Simulation summary

Task: estimate the HSE06 ΔSCF on r2SCAN+rVV10 geometries result for an N atom (in C7H10HfN; bonded to 2 C and Hf; accepting an H bond from O) of the adsorbed product of the step O-Hf(C5H5)(NMe2)2* → O-Hf(C5H5)(NMeCH2)* + HNMe2 (earlier: HfCp(NMe2)3 binds at O-H and loses NMe2 as HNMe2) on α-cristobalite SiO2(101) with 4.9 single silanols per nm² (coverage 0.61 per nm²) (remark: its lab check passed, but had no case like this; the product may have lower forms).
Answer: N 1s XPS binding energy referred to the vacuum level of the surface before adsorption and calibrated to a single measured peak 402.78 eV

Q: What does HSE06 ΔSCF on r2SCAN+rVV10 geometries give for a surface N atom (bonded to H and Si, and to Si of the adsorbate; donating an H bond to N; level with the adsorbate-free surface's top heavy atom) beside the adsorbed product of the step N-H* + SiHCl3 → N-SiHCl2* + HCl on (0001)-oriented β-Si₃N₄ with surface concentrations of 6.0 × 10¹⁴ NH₂/cm² and 6.0 × 10¹⁴ NH/cm² (coverage 0.67 × 10¹⁴ cm⁻²) (remark: its lab check passed, but had no case like this; the product may have lower forms)?
A: The N 1s XPS binding energy referred to the vacuum level of the surface before adsorption and calibrated to a single measured peak is 401.70 eV and the N 1s BE shift from the substrate signal is 1.26 eV.